DFT results

clean C54-TiSi₂(001), surface Ti atom (bonded to H and 8 Si; level with the adsorbate-free surface's top heavy atom) beside intact adsorbed AlEt3, coverage 0.64 × 10¹⁴ cm⁻² / r2SCAN ΔSCF on r2SCAN+rVV10 geometries (remark: its lab check passed, but had no case like this; the thin slab distorts; the surface is metastable, as it has a lower form) / Ti 2p3/2 binding energy shift relative to the substrate peak 0.49 eV / Ti 2p3/2 initial-state shift vs. the substrate line 0.87 eV / final-state term of ΔEB(Ti 2p3/2) relative to the substrate peak -0.38 eV
TiN(111) with a mixed O/OH termination (O:OH = 2:1) filling all sites of the next N layer, surface Ti atom (bonded to 3 O, and to N of the adsorbate; 0.6 Å above the adsorbate-free surface's top heavy atom) beside intact adsorbed NH2, coverage 1.08 × 10¹⁴ cm⁻² / r2SCAN ΔSCF on r2SCAN+rVV10 geometries (remark: its lab check passed, but had no case like this; an idealized termination; at best metastable, as a reacted form is lower; a bond of the surface opens) / Ti 2p3/2 binding energy shift relative to the substrate peak 1.15 eV / Ti 2p3/2 initial-state shift vs. the substrate line 1.25 eV / final-state term of ΔEB(Ti 2p3/2) relative to the substrate peak -0.10 eV
bare rutile TiO2(110), surface Ti atom (bonded to 5 O, and to N of the adsorbate; 1.1 Å below the adsorbate-free surface's top heavy atom) beside the adsorbed product of the step Hf(NMe2)4 → Hf(NMe2)3* + NMe2*, coverage 0.87 per nm² / PBEsol ΔSCF on r2SCAN+rVV10 geometries (remark: its lab check passed, but had no case like this; the product may have lower forms; less sure, as electrons probably drifted into a level that the hole pulls down; less sure for a transition metal in a compound) / Ti 2p3/2 binding energy shift relative to the substrate peak 0.07 eV